Simulation summary

| Crystal | Symmetry | Method | Remark | Formation enthalpy [eV/atom] |
|---|---|---|---|---|
| trigonal NiPd3InSn | P3m1, No. 156 | MACE-MPA-0 (machine-learned potential) | - | -0.38 |
| tetragonal FeSc2Si2 | P4/mbm, No. 127 | PBEsol | - | -0.74 |
| orthorhombic Cd7In3O2 | Cmmm, No. 65 | r2SCAN | - | -0.23 |
| cubic CrTl | Fd-3m, No. 227 | mBEEF | - | 0.41 |
| NaMoW2Se3 | P21/m | r2SCAN | - | -0.61 |
| orthorhombic Mg8SeTe7 | Pmm2, No. 25 | PBEsol | - | -0.87 |
| cubic MnRhTe | F-43m, No. 216 | r2SCAN | - | -0.47 |
| orthorhombic La2Co2PbGe3Si2 | Ima2, No. 46 | r2SCAN | - | -0.48 |
| cubic MoMnIrGe | F-43m, No. 216 | RPA@PBEsol | doubtful: it includes the strain energy of another functional's geometry | -0.23 |
| trigonal Pb2SnS2Te | P3m1, No. 156 | HSE06 | doubtful: it includes the strain energy of another functional's geometry | -0.43 |
| tetragonal Mg8Al | I4/mmm, No. 139 | PBEsol | - | 0.01 |
| tetragonal MoCo2Cu | I4/mmm, No. 139 | HSE06 | - | 0.52 |